Simulation summary

DFT (PBEsol) run on SnSi4 in R3m, on the lattice of GeSi4 finished: lowest optical phonon at the zone centre (negative if imaginary) = 37.48 cm⁻¹
GFN1-xTB (tight binding) run on Ga2InP2As in Imm2, #44 finished: lowest optical phonon at the zone centre (negative if imaginary) = 53.67 cm⁻¹
DFT-LDA run on ordered KCl0.5Br0.5 in R-3m, #166, biaxially strained by +2.25% in the (0001) plane finished: lowest optical phonon at the zone centre (negative if imaginary) = 96.56 cm⁻¹
DFT (PBE) run on SiGe in Pmma, +5.4% shear strain between [010] and [100] finished: lowest optical phonon at the zone centre (negative if imaginary) = 98.67 cm⁻¹
PET-OMAD-S (machine-learned potential) run on antifluorite Mg2Sn in Fm-3m finished: lowest optical phonon at the zone centre (negative if imaginary) = 185.7 cm⁻¹
MACE-MPA-0 (machine-learned potential) run on chalcopyrite CuGaSe2, [110] axis strained uniaxially by -1% finished: lowest optical phonon at the zone centre (negative if imaginary) = 64.25 cm⁻¹
SevenNet-0 (machine-learned potential) run on Pb2ZrTiO6 in P4/mmm finished: lowest optical phonon at the zone centre (negative if imaginary) = -280.8 cm⁻¹
DFT (PBEsol) run on TiSiO4 in F-43m, #216 (remark: doubtful) finished: lowest optical phonon at the zone centre (negative if imaginary) = 18.77 cm⁻¹
GFN1-xTB (tight binding) run on ordered Si0.375Ge0.625 in Pmm2, #25, biaxially strained by -1.5% in the (100) plane finished: lowest optical phonon at the zone centre (negative if imaginary) = 65.14 cm⁻¹
MACE-MPA-0 (machine-learned potential) run on TaW in Cmmm, #65, [010] axis strained uniaxially by -3% finished: lowest optical phonon at the zone centre (negative if imaginary) = 125.1 cm⁻¹
DFT (PBE) run on ordered SnZr0.5Ti0.5O3 in P4mm, #99 finished: lowest optical phonon at the zone centre (negative if imaginary) = -52.24 cm⁻¹, mean electronic relative permittivity = 6.242, long-wavelength refractive index (mean over directions) = 2.498, birefringence (extraordinary less ordinary index) = -0.041
PET-OMAD-S (machine-learned potential) run on AgCuCl2 in R3m, #160 finished: lowest optical phonon at the zone centre (negative if imaginary) = 26.29 cm⁻¹
r2SCAN+D3(BJ) run on InAs, biaxially strained by +2.4% in the (111) plane finished: lowest optical phonon at the zone centre (negative if imaginary) = 202.5 cm⁻¹
PET-OMat-S (machine-learned potential) run on WMo2 in P-3m1, #164, [0001] axis strained uniaxially by +3% finished: lowest optical phonon at the zone centre (negative if imaginary) = 179.0 cm⁻¹
PET-MAD-S 1.6 (machine-learned potential) run on Ca2Sc2CAs2 in P-6m2, #187, [0001] axis strained uniaxially by +1.2% finished: lowest optical phonon at the zone centre (negative if imaginary) = 71.27 cm⁻¹
rev-vdW-DF2 run on S in P3_221, #154, (0001) plane strained biaxially by +1.5%, remaining dimensions unchanged finished: lowest optical phonon at the zone centre (negative if imaginary) = 18.36 cm⁻¹